Calculated properties

Q: What does r²SCAN+rVV10 give for t-KNbO3(001) (space group P4mm) between VN(001) electrodes in short circuit (16 cation planes thick, ending in NbO2 below and KO above, rock-salt VN strained to fit the film, started as one domain, polarized away from the top interface, at the interface that the polarization points away from) (remark: not checked against measurements)?
A: The areal density of contacts from the film's O to the electrode's V is 6.3 per nm², the shortest length of contacts from the film's O to the electrode's V is 1.68 Å, the mean length of contacts from the film's O to the electrode's V is 1.68 Å, the areal density of contacts from the film's K to the electrode's V is 31.7 per nm², the shortest length of contacts from the film's K to the electrode's V is 3.00 Å and the mean length of contacts from the film's K to the electrode's V is 3.44 Å.